First-principles data

Formula & Symmetry & System & Method & Remark & Defect formation energy [eV] \\
\hline
ordered Sc0.25Ga0.5Al0.25N & Amm2 & neutral antisite Ga on the Al sublattice (GaAl), relative to the pure elements, supercell of 32 atoms & HSE & doubtful: it includes the strain energy of another functional's geometry & 1.74 \\
Mg3Ag2Ga4Al2 & P-3m1 & neutral Mg vacancy defect (VMg) (13-fold site), relative to the pure elements, supercell of 44 atoms & r²SCAN & - & 1.01 \\
Ba2PoMnO6 & Fm-3m & neutral Mn interstitial, 40-atom cell, from the pure elements & GGA-PBEsol & not the ground state & 3.10 \\
B3N2As & P3m1 & neutral As vacancy (site 1 of 2), 48-atom cell, from the pure elements & HSE & doubtful: it includes the strain energy of another functional's geometry & -0.16 \\
In6PAs5 & R3 & neutral As vacancy defect (VAs) (site 3 of 3), relative to the pure elements, supercell of 48 atoms & HSE & doubtful: it includes the strain energy of another functional's geometry & 3.21 \\
La3HfSb5 & P6_3/mcm & neutral antisite Sb on the Hf sublattice (SbHf), relative to the pure elements, supercell of 36 atoms & MS0 & doubtful: it includes the strain energy of another functional's geometry & 2.57 \\
CaZnSi & P6_3/mmc & neutral Zn vacancy defect (VZn), relative to the pure elements, supercell of 54 atoms & LDA & doubtful: it includes the strain energy of another functional's geometry & 1.53 \\
RhAuCu2 & P4/mmm & neutral antisite Rh on the Au sublattice (RhAu), relative to the pure elements, supercell of 32 atoms & SevenNet-0 (machine-learned potential) & - & 0.29 \\
Sc4GeC2Bi & P-6m2 & neutral Ge vacancy defect (VGe), relative to the pure elements, supercell of 32 atoms & SOGGA & doubtful: it includes the strain energy of another functional's geometry & 1.66 \\
RbCuCl3 & I4/mmm & neutral O interstitial (O_i), relative to the pure elements, supercell of 30 atoms & SevenNet-l3i5+D3(BJ) (machine-learned potential) & - & 0.71 \\
ordered NbAs0.5P0.5 & Pc & neutral F interstitial (F_i), relative to the pure elements, supercell of 32 atoms & HSE & doubtful: it includes the strain energy of another functional's geometry & -0.84 \\
Y2Ir3Ga & R-3m & neutral antisite Y on the Ga sublattice (YGa), relative to the pure elements, supercell of 48 atoms & r²SCAN & - & 1.74 \\
DyTi2Ga4 & I4/mmm & neutral Ti vacancy defect (VTi), relative to the pure elements, supercell of 28 atoms & PET-OMat-S (machine-learned potential) & - & 1.96 \\
Mo3VSeTe7 & P3m1 & neutral Mo vacancy defect (Va_Mo) (site 2 of 3), relative to the pure elements, supercell of 36 atoms & LDA & doubtful: it includes the strain energy of another functional's geometry & 3.43 \\
WTi8CrC10 & C2/m & neutral antisite Cr on the Ti sublattice (CrTi) (site 3 of 4), relative to the pure elements, supercell of 40 atoms & r²SCAN & - & 2.41 \\
Au7Cu2 & P-62m & neutral Au vacancy defect (VAu) (11-fold site), 27-atom supercell, Au-rich conditions & HSE & doubtful: it includes the strain energy of another functional's geometry & 0.41 \\
Ru2Cl5I & Amm2 & neutral Xe interstitial, 32-atom cell, from the pure elements & HSE & doubtful: it includes the strain energy of another functional's geometry & 2.78 \\
Ga2PBi & I-42d & neutral Bi vacancy, 32-atom cell, from the pure elements & N12 & doubtful: it includes the strain energy of another functional's geometry & 2.21 \\
RuCu3Al4 & P4/mmm & neutral Cu-on-Ru antisite, 32-atom cell, from the pure elements & rev-vdW-DF2 & doubtful: it includes the strain energy of another functional's geometry & 0.92 \\
Ca2RhZn3 & R-3m & neutral Zn vacancy, 24-atom cell, from the pure elements & GGA-PBEsol & - & 1.33 \\
Sn6GeSi5 & P3m1 & neutral Sn vacancy defect (VSn) (site 5 of 6), relative to the pure elements, supercell of 36 atoms & SG4 & doubtful: it includes the strain energy of another functional's geometry & 3.24 \\
MgCd2Zn2O5 & Cm & neutral Cd-on-Zn antisite, 30-atom cell, from the pure elements & PET-OMat-S (machine-learned potential) & - & 0.97 \\
Zr2Ge & P31m & neutral Ge vacancy (site 1 of 2), 27-atom cell, Ge-rich & optB88-vdW & doubtful: it includes the strain energy of another functional's geometry & 2.94 \\
La4GePTe2 & P2/m & neutral antisite Te on the P sublattice (TeP), relative to the pure elements, supercell of 32 atoms & GGA-PBEsol & - & -0.04 \\